The Hf_Sb defect (6-fold site) in Sb4Te3 (R-3m) (on 1 of 16 sublattice sites) was studied in DFT-HSE06 (remark: doubtful: it includes the strain energy of another functional's geometry), where its substitutional energy equals -1.6 eV.